Computed values

## orthorhombic CrFe2Si3 (chromium iron silicide) (space group Cmmm, #65)
DFT (PBEsol) results
density of states within about 0.2 eV of the Fermi level: 0.730 states/eV per atom
spin polarisation near the Fermi level: -2.99 %
shear modulus (Hill average): 103.3 GPa
Young's modulus (Hill average): 258.3 GPa
largest spin moment on one atom: 1.436 μB
magnetocrystalline anisotropy (positive for an easy axis): -0.037 meV/atom

## monoclinic Pd-Pb compound Pd3Pb4 (space group C2/m, #12)
DFT (PBEsol) results
density of states within about 0.2 eV of the Fermi level: 0.442 states/eV per atom

## trigonal ScGaSi2 (scandium gallium silicide) (space group P-3m1, #164)
N12 results
density of states within about 0.2 eV of the Fermi level: 0.296 states/eV per atom

## hexagonal HfTiAsSb (space group P63mc, #186)
LDA+SOC results
density of states within about 0.2 eV of the Fermi level: 0.711 states/eV per atom

## USb (space group P63/mmc), started as NiAs type
PBEsol+SOC results
density of states within about 0.2 eV of the Fermi level: 2.306 states/eV per atom
largest spin moment on one atom: 2.118 μB
largest orbital moment on one atom, in size: 1.842 μB
energy relative to the rocksalt structure: 137.8 meV/atom
observed: USb (NaCl type, Fm-3m): ordered moment = 2.8 μB (for U)

## Mn2CrGeS6 (space group R3), +4.5% uniaxial strain along [0001], other dimensions held
hybrid DFT (HSE06) results
density of states within about 0.2 eV of the Fermi level: 0.172 states/eV per atom
spin polarisation near the Fermi level: 38.80 %
largest spin moment on one atom: 3.839 μB

## tetragonal Fe-Al-Sn compound Fe6AlSn (space group P4/mmm, #123)
AM05 results
density of states within about 0.2 eV of the Fermi level: 0.812 states/eV per atom
spin polarisation near the Fermi level: -36.21 %
largest spin moment on one atom: 2.614 μB

## rhombohedral Pd6BiAs (palladium bismuth arsenide) (space group R-3m, #166)
BLYP results
density of states within about 0.2 eV of the Fermi level: 0.606 states/eV per atom

## monoclinic ReMoPSb3 (space group Cm, #8)
HISS results
density of states within about 0.2 eV of the Fermi level: 0.354 states/eV per atom

## orthorhombic Mn-Sn-Pb compound Mn2SnPb3 (space group Fmm2, #42), -1.2% (001) biaxial strain
DFT (r2SCAN) results
density of states within about 0.2 eV of the Fermi level: 0.702 states/eV per atom
spin polarisation near the Fermi level: -35.02 %
largest spin moment on one atom: 3.591 μB

## trigonal barium silicide (space group P-3m1, #164), under uniaxial strain of -1.6% in the [11-20] direction
DFT (r2SCAN) results
density of states within about 0.2 eV of the Fermi level: 0.282 states/eV per atom
mean Fermi velocity: 5.739 10⁵ m/s
energy relative to the unstrained cell: 1.920 meV/atom
uniaxial stress, positive in tension: -1.580 GPa

## GaAs (space group P63/mmc), on the lattice of AlAs
BLYP results
density of states within about 0.2 eV of the Fermi level: 0.465 states/eV per atom
mean Fermi velocity: 7.766 10⁵ m/s

## orthorhombic Ag-Au-Bi compound AgAuBi8 (space group C222, #21)
rVV10 results
remark: doubtful
density of states within about 0.2 eV of the Fermi level: 0.393 states/eV per atom

## tetragonal Au4Ag4Si (gold silver silicide) (space group I4/mmm, #139)
DFT (r2SCAN) results
density of states within about 0.2 eV of the Fermi level: 0.267 states/eV per atom

## TiFeCoGa (space group F-43m)
AM05 results
density of states within about 0.2 eV of the Fermi level: 0.188 states/eV per atom
mean Fermi velocity: 2.342 10⁵ m/s

## tetragonal Pt-In compound Pt3In (space group I4/mmm, #139), under uniaxial strain of +1.6% in the [110] direction
HSE03 results
density of states within about 0.2 eV of the Fermi level: 0.627 states/eV per atom
mean Fermi velocity: 4.512 10⁵ m/s
energy relative to the unstrained cell: 1.483 meV/atom
uniaxial stress, positive in tension: 1.531 GPa

## hexagonal Na2AgAuSe2 (sodium silver gold selenide) (space group P-6m2, #187), with the lattice vectors of Na2AgAuTe2
hybrid DFT (HSE06) results
density of states within about 0.2 eV of the Fermi level: 0.035 states/eV per atom

## Y2SiGe (space group Amm2)
WC results
density of states within about 0.2 eV of the Fermi level: 0.496 states/eV per atom
mean Fermi velocity: 4.498 10⁵ m/s

## CsCl-type HfIr
DFT (r2SCAN) results
density of states within about 0.2 eV of the Fermi level: 0.827 states/eV per atom
mean Fermi velocity: 6.178 10⁵ m/s

## TiFe4Ir (space group F-43m), -2.4% uniaxial strain along [001]
vdW-DF-cx results
density of states within about 0.2 eV of the Fermi level: 1.194 states/eV per atom
spin polarisation near the Fermi level: -7.22 %
largest spin moment on one atom: 1.629 μB

## SnNi3 (space group I4/mmm)
DFT (PBEsol) results
density of states within about 0.2 eV of the Fermi level: 0.919 states/eV per atom
shear modulus (Hill average): 70.86 GPa
Young's modulus (Hill average): 189.0 GPa
elastic constant C11: 258.1 GPa
elastic constant C12: 148.2 GPa
elastic constant C13: 160.8 GPa

## trigonal Cd2HgSSe2 (space group P-3m1, #164)
r²SCAN+rVV10 results
density of states within about 0.2 eV of the Fermi level: 0.307 states/eV per atom

## Pb5C2Ge3 (space group R3m)
WC results
density of states within about 0.2 eV of the Fermi level: 0.229 states/eV per atom

## V5OsSi2 (space group P-4m2)
DFT (r2SCAN) results
density of states within about 0.2 eV of the Fermi level: 0.464 states/eV per atom